compound, symmetry, case, functional, remark, result
a-InZnO (In:Zn = 1:1), -, "Zn atom (with a share of the trapped electrons; neighbours O at 1.94 and 1.99 Å; H at 1.88 Å; nearest metal Zn at 2.76 Å; 1.88 Å from the defect) at an O vacancy holding one H (charge -1; as H on metal; the missing O was bonded to 1 In and 2 Zn; nearest metals Zn at 1.8 Å, In at 2.4 Å, Zn at 2.4 Å, In at 3.4 Å and Zn at 3.7 Å)", HSE06 on r2SCAN geometries, "such values missed their lab check; a learned potential made the glass; it may ionize in a larger cell; metals trap two of the electrons, and in HSE06 such forms are almost never as stable as charge +1", zinc-67 quadrupolar coupling C_Q 15.4 MHz; electric field gradient asymmetry parameter 0.79
cubic tungsten mononitride (WN), #221, "O bound to the W vacancy, 3 W adjacent to O, host N shifted off the ideal sites, including the cost of creating the vacancy, O supplied by H2O with H2 evolution, pure W as reference for the removed atom", PBEsol on rescaled r2SCAN geometries, not checked against measurements, dissolution energy neglecting zero-point vibrations 2.75 eV; solution energy E_sol with r²SCAN ZPE 2.54 eV
monoclinic hafnium(IV) oxide, -, "Ti_Hf–N_i, overall spin moment 0 μB when the defect charge is +3, 1 μB when it is +2, metastable arrangement when it is +3", HISS, "the host also self-traps holes; such barriers missed their lab check, and real ones can be far lower", "classical thermal barrier for hole capture from the 1D configuration-coordinate model, starting charge state +2 0.00 eV; hole capture barrier from Marcus theory (initial charge state +2) 0.00 eV"
reaction SiH3N(CH3)2* → N(CH3)2* + SiH3* on Si-terminated tetragonal MoSi2(112) precovered with 8.1 Cl per nm², -, A = 1.24 nm², optB88-vdW//rev-vdW-DF2, "the same calculation in rev-vdW-DF2 missed its lab check on clean surfaces' barriers; the layer has a lower arrangement that the search missed; the surface itself rearranges; the layer rearranges into a higher form than its reference, and a lower one may exist; may include a further rebuilding of the surface; it binds differently on the clean surface", "transition-state destabilization relative to the clean surface, both energies referenced to the gas (positive = less stable) 3.55 eV"